Within GGA-PBEsol, a lone Mo adatom on the Ga-alloyed Cu(100) surface, with Ga in 25% of top-layer sites (remark: not checked against measurements; the adatom is metastable, as it's lower once it enters or rearranges the surface; the added element's arrangement is assumed) is found to have an E_d (hopping, easiest direction) of 0.630 eV and an E_a (exchange mechanism, adatom with surface atom) of 0.471 eV.